Simulation summary

| Crystal | Space group | Case | Theory | Remark | Result |
|---|---|---|---|---|---|
| cubic SrPdAg4 | No. 216 | yttrium substitutional on strontium (YSr), 1 out of 4 | rVV10 | doubtful: the average over energy may be far from the value at the Fermi level itself, and can even change the other way | electronic DOS in a window of about ±0.4 eV centered on the Fermi energy 0.340 states/eV per atom |
| URuSb | P-62m | Pt substituting for Ru (next to 3 Sb and 6 U), 1 in 9 | DFT-PBEsol | - | electronic DOS in a window of about ±0.4 eV centered on the Fermi energy 1.974 states/eV per atom; spin polarisation in the vicinity of the Fermi level 70.70 %; total magnetization of the cell 20.15 Bohr magnetons; maximum site-projected spin moment 1.935 Bohr magnetons |
| NiCu6Zn | P4/mmm | - | DFT-HSE06 | - | electronic DOS in a window of about ±0.4 eV centered on the Fermi energy 0.260 states/eV per atom |
| beta-SrSi2 | No. 141 | barium substitutional on strontium (BaSr), 1 out of 10 | HISS | - | electronic DOS in a window of about ±0.4 eV centered on the Fermi energy 0.237 states/eV per atom |
| tetragonal Ti2Ga | No. 139 | - | DFT-r2SCAN | - | electronic DOS in a window of about ±0.4 eV centered on the Fermi energy 0.653 states/eV per atom |
| Ba2TiTaO6 | Fm-3m | - | DFT-HSE06 | doubtful | electronic DOS in a window of about ±0.4 eV centered on the Fermi energy 0.183 states/eV per atom |
| monoclinic Ag5SnSe6 | No. 12 | neutral missing silver atom (VAg) (site 1 of 3), periodic cell with 36 atoms | DFT-r2SCAN | - | electronic DOS in a window of about ±0.4 eV centered on the Fermi energy 0.399 states/eV per atom |
| orthorhombic Si4C | No. 44 | neutral copper interstitial (Cu_i), periodic cell with 30 atoms | DFT-HSE06 | - | electronic DOS in a window of about ±0.4 eV centered on the Fermi energy 0.088 states/eV per atom |
| MoAl4 | Cm | Sn substituting for Al (site 6 of 7), 1 in 24 | DFT-HSE06 | - | electronic DOS in a window of about ±0.4 eV centered on the Fermi energy 0.191 states/eV per atom |
| hexagonal Nb2RuCo3 | No. 194 | palladium substitutional on ruthenium (PdRu), 1 out of 6 | DFT-PBEsol | - | electronic DOS in a window of about ±0.4 eV centered on the Fermi energy 1.318 states/eV per atom; spin polarisation in the vicinity of the Fermi level -2.53 %; total magnetization of the cell 4.066 Bohr magnetons; maximum site-projected spin moment 0.229 Bohr magnetons |
| TiTaSn4 | I4/mcm | neutral Sn interstitial, 24-atom cell | DFT-r2SCAN | - | electronic DOS in a window of about ±0.4 eV centered on the Fermi energy 0.483 states/eV per atom |
| orthorhombic Sc3IrO | No. 63 | neutral iridium on the scandium site (IrSc) (15-fold site), periodic cell with 30 atoms | DFT-r2SCAN | - | electronic DOS in a window of about ±0.4 eV centered on the Fermi energy 0.665 states/eV per atom |
| Heusler Co2FeSi | - | palladium substitutional on iron (PdFe), 1 out of 8 | WC | - | electronic DOS in a window of about ±0.4 eV centered on the Fermi energy 0.834 states/eV per atom; spin polarisation in the vicinity of the Fermi level -52.78 %; maximum site-projected spin moment 2.776 Bohr magnetons |
| monoclinic HfTe3 | No. 11 | zirconium substitutional on hafnium (ZrHf), 1 out of 8 | HSE06+D3(BJ) | - | electronic DOS in a window of about ±0.4 eV centered on the Fermi energy 0.242 states/eV per atom |
| tetragonal AgAu2InSb2 | No. 115 | neutral missing antimony atom (VSb) (site 2 of 2), periodic cell with 24 atoms | GAM | - | electronic DOS in a window of about ±0.4 eV centered on the Fermi energy 0.371 states/eV per atom |
| orthorhombic HfTiNi | No. 62 | - | r2SCAN+rVV10 | - | electronic DOS in a window of about ±0.4 eV centered on the Fermi energy 0.816 states/eV per atom |